Calculated properties

When FeCsI4 (space group P1) is calculated with GGA-PBEsol, the total spin moment per cell is 20 μ_B and the maximum site-projected spin moment is 3.548 μ_B.
We ran r2SCAN+SOC on the (0001) surface of ZrHf3Mg3 (space group P63/m) (film 9.9 angstroms in thickness) and found that its specific surface energy is 1.38 J/m².
When TaRb2FrTe4 (space group I-42m) is calculated with PBE0, the computed widest DOS gap near the Fermi level EF is 2.736 eV and the computed electronic gap between occupied and empty levels is 2.736 eV.
We ran HSE on PdSrSb (space group I41md) and found that its density of states within about 0.2 eV of the Fermi energy is 0.340 states/eV per atom.